First-principles data

HSE06-D3(BJ)//r²SCAN+rVV10 with a ωB97M-V cluster correction gives the reaction O-H* + SiH3(NiPr2) → O-SiH3* + HNiPr2 (first ligand exchange) on Si(111), with one OH on each top Si atom (A_cell = 1.15 nm²) (remark: not checked against measurements) an adsorption energy E_ads of the reactant (negative = exothermic) of -0.58 eV, an energy of the separated products relative to the separated reactants of -0.81 eV, a net energy change for adsorption plus surface reaction, starting from separated reactants and excluding product desorption of -1.15 eV and a desorption energy E_des of the gaseous product of 0.34 eV.

HSE06-D3(BJ)//r²SCAN+rVV10 predicts that the reaction O-H* + InCp → O-In* + CpH (first ligand exchange) on hydroxylated ZnO (wurtzite) (0001), 5.6 bridging OH/nm^2 (in-plane supercell area 1.08 nm²) (remark: not checked against measurements; a bond of the adsorbed molecule has already changed; the polar slab has an unscreened field) has an E_ads before reaction (negative = bound) of -1.51 eV.

HSE06-D3(BJ)//r²SCAN+rVV10 with a CCSD(T) cluster correction gives the reaction AlCH3(g) + H* → AlH(CH3)* (insertion in a surface bond) at a surface Si atom on 4H-SiC(11-20) surface covered with H atoms (A_cell = 1.07 nm²) (remark: not checked against measurements) an adsorption energy E_ads of the reactant (negative = exothermic) of -0.54 eV and an E(product) − E(separated reactants) of -1.18 eV.

rev-vdW-DF2//r²SCAN+rVV10 gives the reaction O-H* + SiH(NMe2)3 → O-SiH(NMe2)2* + HNMe2 (first ligand exchange) on hydroxylated α-Al2O3(0001) with 5.1 terminal OH and 5.1 bridging OH per nm² (in-plane supercell area 1.37 nm²) (remark: not checked against measurements) an E_ads before reaction (negative = bound) of -0.89 eV, an overall reaction energy, from separated reactants to separated products of -1.04 eV, a reaction energy at the most stable site found, from separated reactants to separated products of -1.13 eV, an E_rxn with the gaseous product still adsorbed, relative to the separated reactants of -1.37 eV and an E_des of the gaseous product of 0.33 eV.

RPBE//r²SCAN+rVV10 gives the reaction O-WF5* + tBuOH → O-WF4(OtBu)* + HF (co-reactant's ligand exchange; following O-H* + WF6 → O-WF5* + HF; the grafted W is bonded to one O of the surface) on hydroxylated α-cristobalite SiO2(101) (single silanols, 4.9 OH/nm²) (A_cell = 1.63 nm²) (remark: not checked against measurements) an adsorption energy E_ads of the reactant (negative = exothermic) of -0.23 eV, an energy of the separated products relative to the separated reactants of 0.09 eV, a net energy change for adsorption plus surface reaction, starting from separated reactants and excluding product desorption of 0.35 eV and a desorption energy E_des of the gaseous product of -0.26 eV.

RPBE//r²SCAN+rVV10 gives the reaction Sb(CH3)3(g) → Sb(CH3)2* + CH3* (dissociative adsorption) at the two atoms of one dimer (bare As and bare As) on clean β2(2×4)-reconstructed GaAs(001) (upper dimer, 2.55 nm² supercell) (remark: not checked against measurements; the adsorbed state is at another site) an E_ads before reaction (negative = bound) of -0.21 eV.

rev-vdW-DF2//r²SCAN+rVV10 gives the reaction N-H* + ZnEt2 → N-ZnEt* + C2H6 (first ligand exchange) on TiN(111) surface with every next-layer N site occupied by NH (in-plane supercell area 0.93 nm²) (remark: not checked against measurements) an E_ads before reaction (negative = bound) of -0.49 eV, an overall reaction energy, from separated reactants to separated products of -1.26 eV, an E_rxn with the gaseous product still adsorbed, relative to the separated reactants of -1.51 eV and an E_des of the gaseous product of 0.24 eV.

HSE06-D3(BJ)//r²SCAN+rVV10 gives the reaction N-Ta(NH2)2(NMe2)2* + NH3 → N-Ta(NH2)3(NMe2)* + HNMe2 (co-reactant's ligand exchange; following N-H* + Ta(NMe2)5 → N-Ta(NMe2)4* + HNMe2 and then N-Ta(NMe2)4* + NH3 → N-Ta(NH2)(NMe2)3* + HNMe2 and then N-Ta(NH2)(NMe2)3* + NH3 → N-Ta(NH2)2(NMe2)2* + HNMe2; the grafted Ta is bonded to one NH of the surface) on β-Si3N4(0001) with 6.0 NH2 and 6.0 NH per nm² (1.50 nm² cell) (remark: not checked against measurements) an adsorption energy E_ads of the reactant (negative = exothermic) of -0.44 eV, an energy of the separated products relative to the separated reactants of 0.03 eV and a net energy change for adsorption plus surface reaction, starting from separated reactants and excluding product desorption of 0.19 eV.

r²SCAN+rVV10 predicts that the reaction SiCl4 → SiCl3* + Cl* (dissociative adsorption) on bare monoclinic HfO2(-111) (1.31 nm² cell) (remark: not checked against measurements) has an E_ads before reaction (negative = bound) of -1.80 eV, an E(product) − E(separated reactants) of -2.62 eV and a product energy referenced to the separated reactants, at the energetically preferred site found of -2.86 eV.

HSE06-D3(BJ)//r²SCAN+rVV10 predicts that the reaction AsH3(g) + H* → AsH2* + H2(g) (exchange with a surface group; the two bonds swap partners) at a surface Ge atom on hydrogen-covered germanium (001) 2×1 surface (in-plane supercell area 2.56 nm²) (remark: not checked against measurements) has an E_ads before reaction (negative = bound) of -0.33 eV, an overall reaction energy, from separated reactants to separated products of -0.62 eV, an E_rxn with the gaseous product still adsorbed, relative to the separated reactants of -0.67 eV and an E_des of the gaseous product of 0.05 eV.

HSE06-D3(BJ)//r²SCAN+rVV10 gives the ligand transfer F* + Zn(CH3)2 → CH3* + ZnF(CH3), which hands CH3 to a top In atom (originally bonded to 3 O and 3 F) on fluorinated bixbyite In2O3(111), with 3.4 F per nm² (1.78 nm² cell) (remark: not checked against measurements; the reagent may bind far more strongly at the surface's O) an E_ads before reaction (negative = bound) of -0.93 eV.

HSE06-D3(BJ)//r²SCAN+rVV10 with a CCSD(T) cluster correction predicts that the reaction NH2(g) + H* → NH3(g) (abstraction by a radical) at a surface C atom on H-terminated (110) face of diamond (in-plane supercell area 1.07 nm²) (remark: not checked against measurements) has an E_ads before reaction (negative = bound) of -0.13 eV, an overall reaction energy, from separated reactants to separated products of -0.48 eV, an E_rxn with the gaseous product still adsorbed, relative to the separated reactants of -0.69 eV and an E_des of the gaseous product of 0.21 eV.

RPBE//r²SCAN+rVV10 predicts that the reaction Si2H6 → SiH3* + SiH3* (dissociative adsorption) on bare Cu(111) (0.88 nm² cell) (remark: not checked against measurements) has an E_ads before reaction (negative = bound) of 0.30 eV, an E(product) − E(separated reactants) of 0.51 eV and a product energy referenced to the separated reactants, at the energetically preferred site found of -0.10 eV.

rev-vdW-DF2//r²SCAN+rVV10 predicts that the reaction B(C2H5)3(g) + NH2* → NH(B(C2H5)2)* + C2H6(g) (exchange with a surface group; the two bonds swap partners) at a surface In atom on H/InN(0001), with the reaction site excluded from the H coverage (3/4 ML H, with an H-terminated In neighbour, 1.30 nm² supercell) (remark: not checked against measurements; the surface rearranged as it relaxed) has an E_ads before reaction (negative = bound) of -0.99 eV, an overall reaction energy, from separated reactants to separated products of -0.75 eV, an E_rxn with the gaseous product still adsorbed, relative to the separated reactants of -1.17 eV and an E_des of the gaseous product of 0.42 eV.

RPBE//r²SCAN+rVV10 predicts that the ligand transfer F* + SiBr4 → Br* + SiFBr3, which hands Br to a top Zr atom (originally bonded to 5 F and 3 O) on fluorinated m-ZrO2(-111) with 18.0 F/nm² (1.33 nm² slab cell) (remark: not checked against measurements; the starting site has a lower form; the surface is metastable, as it has a lower form) has an E_ads before reaction (negative = bound) of 0.39 eV, an energy change from the separated reactants to the products as adsorbed, desorption not included of 1.44 eV and an E_rxn for the most stable form of the surface found, isolated reactants to isolated products of 0.15 eV.

rev-vdW-DF2//r²SCAN+rVV10 predicts that the reaction OH* + MeOH → OMe* + H2O (surface group's replacement) on a-InGaZnO4 (6.9 OH/nm²) (A_cell = 1.16 nm²) (remark: not checked against measurements; one patch of a glass that a learned potential made) has an adsorption energy E_ads of the reactant (negative = exothermic) of -0.89 eV, an energy of the separated products relative to the separated reactants of 0.07 eV, a reaction energy from separated reactants to separated products at the most favorable site found of -0.05 eV, a net energy change for adsorption plus surface reaction, starting from separated reactants and excluding product desorption of -0.63 eV and a desorption energy E_des of the gaseous product of 0.69 eV.

rev-vdW-DF2//r²SCAN+rVV10 gives the reaction AsH3(g) → AsH2* + H* (dissociative adsorption; AsH2 goes to the Al atom and H to the Sb atom) at two bonded surface atoms (bare Al and bare Sb) on clean (110) face of AlSb (in-plane supercell area 1.61 nm²) (remark: not checked against measurements) an E_ads before reaction (negative = bound) of -0.64 eV, an E(product) − E(separated reactants) of -0.30 eV and a product energy referenced to the separated reactants, at the energetically preferred site found of -0.71 eV.

r²SCAN+rVV10 gives the reaction GaCl3(g) → GaCl2* + Cl* (dissociative adsorption; GaCl2 goes to the Sn atom and Cl to the Ge atom) at the two atoms of one dimer (bare Ge and bare Sn) on otherwise H-passivated Ge(001)-2×1 surface (in-plane supercell area 2.56 nm²) (remark: not checked against measurements) an E_ads before reaction (negative = bound) of -2.02 eV and a product energy referenced to the separated reactants, at the energetically preferred site found of -1.99 eV.

rev-vdW-DF2//r²SCAN+rVV10 gives the ligand transfer F* + GaCl3 → Cl* + GaFCl2, which hands Cl to a top Al atom (originally bonded to 4 F and 2 O) on amorphous-phase AlOF (1.39 nm² slab cell) (remark: not checked against measurements; one site of one small amorphous model; the starting site has a lower form) an E_ads before reaction (negative = bound) of -1.16 eV and a net reaction energy including product desorption, relative to the separated reactants of 0.66 eV.

HSE06-D3(BJ)//r²SCAN+rVV10 gives the etch step (*Si)GeF3 + HF(g) → *SiH + GeF4(g) (HF breaking the last Ge-Si back bond; once the site has reacted with 2 HF) on hydrogen-passivated Si0.5Ge0.5(100)-2×1 surface with a single H bonded to every dimer atom (at the germanium atom originally bound to fluorine at 1.73, 1.75 and 1.75 Å and to silicon at 2.39 Å, with the 2.39 Å bond being cleaved, 1.22 nm² slab model) (remark: not checked against measurements; one random arrangement of the alloy) an adsorption energy E_ads before reaction (negative = exothermic) of -0.37 eV.

HSE06-D3(BJ)//r²SCAN+rVV10 predicts that the reaction AsH2C(CH3)3(g) + CH3* → AsHC(CH3)3* + CH4(g) (exchange with a surface group; the molecule's H atom bonds to the surface group's C atom, and the rest of the molecule stays on the surface) at a surface In atom on otherwise clean InAs(110) surface (adjacent As-H group, surface supercell of 1.57 nm²) (remark: not checked against measurements) has an E_ads before reaction (negative = bound) of -1.26 eV, an overall reaction energy, from separated reactants to separated products of -1.30 eV, an E_rxn with the gaseous product still adsorbed, relative to the separated reactants of -1.57 eV and an E_des of the gaseous product of 0.27 eV.

HSE06-D3(BJ)//r²SCAN+rVV10 gives the reaction OH* + H2O2 → OOH* + H2O (surface group's replacement) on La2O3 (0001) (hexagonal, hydroxylated, 10.0 OH/nm²) (in-plane supercell area 1.20 nm²) (remark: not checked against measurements) an E_ads before reaction (negative = bound) of -1.25 eV and a reaction energy at the most stable site found, from separated reactants to separated products of -0.53 eV.

HSE06-D3(BJ)//r²SCAN+rVV10 gives the reaction O-H* + SiH3(NiPr2) → O-SiH3* + HNiPr2 (first ligand exchange) on GaN(0001) with θ(OH) = 0.75 and θ(H2O) = 0.25 per top-layer Ga atom (in-plane supercell area 1.05 nm²) (remark: not checked against measurements; the polar slab has an unscreened field) an E_ads before reaction (negative = bound) of -0.58 eV and a reaction energy at the most stable site found, from separated reactants to separated products of -0.79 eV.

HSE06-D3(BJ)//r²SCAN+rVV10 predicts that the ligand transfer Cl* + HBr → Br* + HCl, which hands Br to a top Ni atom (originally bonded to 5 Cl) on (10-14) NiCl2 surface (1.44 nm² slab cell) (remark: not checked against measurements) has an E_ads before reaction (negative = bound) of -0.37 eV, a net reaction energy including product desorption, relative to the separated reactants of -0.17 eV and an energy change from the separated reactants to the products as adsorbed, desorption not included of 0.82 eV.

HSE06-D3(BJ)//r²SCAN+rVV10 gives the reaction GeH4(g) → GeH3* + H* (dissociative adsorption; GeH3 goes to the N atom and H to the Al atom) at two bonded surface atoms (bare Al and bare N) on AlN(11-20) (clean surface) (A_cell = 1.07 nm²) (remark: not checked against measurements) an adsorption energy E_ads of the reactant (negative = exothermic) of -0.74 eV, an E(product) − E(separated reactants) of -1.36 eV and a ΔE from isolated reactants to the product in its lowest-energy configuration found of -1.81 eV.